First-principles data

formula & case & functional & remark & result \\
\hline
the aqueous cleavage of the Si-Si bond of SiH(OH)2-SiH3 (a cluster model of silicon) by OH⁻ & 3 further explicit waters, etchant at 1 mol/L, associative path & r2SCAN-D4/SMD//B3LYP-D4 & this method missed its lab check & ΔG$_{RC}$ relative to isolated reactants (T = 25 °C) -18.7 kJ/mol; activation free energy ΔG‡ from the isolated reactants to TS1 at 25 °C (H transfer with formation of the Si-O bond) 23.9 kJ/mol; Gibbs free energy at 25 °C of adduct intermediate Int1 referenced to the infinitely separated reactants 3.3 kJ/mol; G$_{rel}$ of the second TS (Si–Si bond rupture, 25 °C, zero at the isolated reactants) 11.9 kJ/mol; ΔG(IM2) relative to isolated reactants (bond cleaved, new group on central atom, T = 25 °C) -29.3 kJ/mol; Gibbs free energy of TS3 (H transfer) relative to the separated reactants at 25 °C -31.7 kJ/mol \\
an isolated pair of neutral B and Si atoms & lowest electronic state found, relative to the separate atoms & scalar-relativistic Hartree-Fock & not checked against measurements & pair interaction energy at an interatomic distance of 0.7 Å 80.67 eV; pair interaction energy at an interatomic distance of 0.8 Å 53.46 eV; pair interaction energy at an interatomic distance of 0.9 Å 36.51 eV; pair interaction energy at an interatomic distance of 1 Å 24.93 eV; pair interaction energy at an interatomic distance of 1.1 Å 16.63 eV; pair interaction energy at an interatomic distance of 1.2 Å 10.72 eV \\
the aqueous cleavage of the Sn-O bond of Sn(CH3)(OH)2-OSn(OH)2CH3 (a cluster model of a tin-oxo resist) by HF2⁻ & 3 further explicit waters, etchant at 1 mol/L, a path on which the metal first binds the new group & LC-ωPBE-D3(BJ)/SMD//B3LYP-D4 & this method missed its lab check; includes the metal's uptake of water; the metal may hold too few waters; forms with a further bridge, which can be much lower, were left out & ΔG(TS4) vs. separated reactants (Sn–O cleavage, 25 °C) -15.6 kJ/mol; G(product complex) − G(separated reactants) at 25 °C -36.5 kJ/mol \\
freestanding Hf$_{0.5}$Zr$_{0.5}$O$_2$ membrane with (101) faces and 4 cation layers, derived from the polar oIII polymorph (Pca2_1) & polarization along c, alternating Hf and Zr planes, 1 F⁻ adsorbed on the positive surface and as many O replaced by F on the negative surface per 37 Å² cell & HSE06 on r2SCAN+rVV10 geometries & not checked against measurements; the k-mesh can miss a band edge & IE (positive polar face) 7.73 eV; ionization energy of the negative polar surface 8.69 eV; depth of the conduction band minimum below the vacuum level of the positive polar face 2.37 eV; EA (negative polar face) 3.33 eV; computed band gap (counting any surface states) 5.36 eV \\
surface reaction CH$_3$CHCH$_2$* → CH$_2$CHCH$_2$* + H* on the Si-terminated MnP-type RhSi(011) surface (axes b < a < c) & - & optB88-vdW//rev-vdW-DF2 & the same calculation in rev-vdW-DF2 missed its lab check & activation energy from the adsorbed reactant 0.70 eV; E$_a$,app (from the gas-phase reactant) -0.33 eV \\
Al in place of Zn at the 180° domain wall on (21-30) in wurtzite ZnO & an IDB* with a kink every 2½ cells, whose step moves those kinks, charge +1, one defect per 89 Å² of wall & PBEsol on r2SCAN+rVV10 geometries & not checked against measurements; uncorrected for its images' field, which can attract the wall & energy barrier for the DW to step through the point defect, easy direction of motion 0.574 eV; harder-direction activation barrier for a domain-wall step across the defect 0.576 eV; ΔE$_{barrier}$ for the DW to pass the defect, overall, easier direction 0.592 eV; overall energy barrier for the domain wall to pass the defect, harder direction 0.647 eV \\
bilayer of a-SiO$_2$ on top of a-InGaZnO$_4$ & O vacancy (charge +2; 3.0 Å into the amorphous SiO2 from the interface; nearest its centre are O at 2.5 Å, O at 2.6 Å and Si at 2.7 Å) in a stack & PBEsol on HSE06 geometries & atoms' shifts narrowly missed their lab check; one small model of the interface; includes a wider rearrangement of the stack; atoms move off their sites & initial-state shift in the 2p binding energy of one silicon atom caused by the defect centered 3.0 Å away 1.54 eV; defect-induced O 1s BE shift without final-state effects (one atom 3.1 Å from the defect center, lower signed value of the 2 site types there) 0.33 eV; defect-induced ΔE$_B$(O 1s) (initial state, one atom 3.1 Å from the defect center, higher of 2 distinct values there) 0.53 eV; initial-state shift in the 2p binding energy of one silicon atom caused by the defect centered 3.2 Å away 0.89 eV; defect-induced O 1s BE shift without final-state effects (one atom 3.2 Å from the defect center, lower signed value of the 2 site types there) 0.52 eV; defect-induced ΔE$_B$(O 1s) (initial state, one atom 3.2 Å from the defect center, higher of 2 distinct values there) 1.14 eV \\
gaseous (3-aminopropyl)triethoxysilane (APTES) & C atom (bonded to 2 H, C and Si), isolated molecule & PBEsol ΔSCF on r2SCAN+rVV10 geometries & - & C 1s XPS binding energy on the vacuum scale with single-line experimental calibration 289.57 eV; C 1s binding energy shift relative to C bonded to 4 H in gas-phase CH$_4$ -1.27 eV \\